1. Ta₂C in P3̄m1, Rh_C defect, element-rich limits at μi = μi(pure element) or where a vacancy formation energy reaches zero, other compounds neglected: optB86b-vdW on r2SCAN geometries (remark: not checked against measurements) Rh impurity formation energy in the Ta-rich limit, referenced to bulk Rh 4.26 eV, Rh impurity formation energy in the C-rich limit, referenced to bulk Rh 6.25 eV
2. Ge DB backed by three Ge atoms near the Ge(001)/GeO₂ interface, 1.5 Å into the Ge from interface 2, total charge 0, reaction: Ge• + NH3 → Ge-NH2 + H: HSE (remark: one path at one site in one model; the bonds that change differ from those named; the released atom ends up bonded, not free; not checked against measurements) initial-state energy relative to the isolated neutral dangling bond and gas-phase NH₃ 0.13 eV, transition-state energy, ETS, with the bare neutral dangling bond and NH₃ in the gas phase as the energy zero 1.50 eV